r²SCAN+rVV10 run on dried non-crystalline SiO2 with strained, surface-exposed Si and free OH at an areal density of 1.4 nm⁻², surface O atom (bonded to 2 Si, and to Hf of the adsorbate; 1.0 Å below the adsorbate-free surface's top heavy atom; one of 2 alike) beside intact adsorbed HfF4, adsorbate coverage of 0.69 per nm² (remark: one small patch, and a learned potential made the glass; the surface is metastable, as it has a lower form; partly dissociated, with a bond stretched by over 18%; at best metastable, as a reacted form is lower) finished: shortest bond length O-Si = 1.63 Å, longest bond length O-Si = 1.86 Å, bond length O-Hf (to the adsorbate) = 2.21 Å